First-principles data

compound & symmetry & functional & CIELAB lightness L* & colour parameter a* & CIELAB b* & colour coordinate C* (CIELAB) \\
\hline
ZrNbW$_{14}$ & Cmmm & r²SCAN & 79 & 2 & 3 & 3 \\
LaCuSi & I4$_1$md & r²SCAN & 72 & 1 & 3 & 3 \\
YAu$_7$Ga$_5$ & Imm2 & r²SCAN & 88 & 0.00 & 4 & 4 \\
Mg3AgZn2 & Cmmm & r²SCAN & 94 & 1 & 2 & 2 \\
CaIrZnGa & Amm2 & r²SCAN & 82 & 0.00 & 5 & 5 \\
SrRu$_2$BP & I4mm & r²SCAN & 69 & -2 & 3 & 3 \\
LaNi$_4$Sn$_{12}$ & Im$\bar{3}$ & r²SCAN & 85 & -1 & -1 & 2 \\
MgHfIn$_2$ & P4/mmm & r²SCAN & 81 & 1 & -5 & 5 \\
ScAgIn$_2$ & P4/mmm & r²SCAN & 80 & -2 & 6 & 7 \\
Ba2CuZn2 & C2/m & r²SCAN & 84 & 0.00 & 10 & 10 \\
Nb$_2$BSb & P6$_3$/mmc & r²SCAN & 75 & -1 & 2 & 2 \\
NbNi$_2$TeSe$_2$ & P2$_1$/m & r2SCAN+rVV10 & 71 & 1 & -3 & 3 \\
Ca$_3$RuC$_4$ & C2/m & r²SCAN & 69 & 0.00 & 0.00 & 0.00 \\
La$_2$NiGa$_{10}$ & I4/mmm & r²SCAN & 83 & -1 & 3 & 3 \\
Fe$_2$RhAl$_3$ & P4/mmm & r²SCAN & 76 & -1 & 5 & 5 \\
Hf2Zr3TaN6 & C2/m & r²SCAN & 96 & -1 & 6 & 6 \\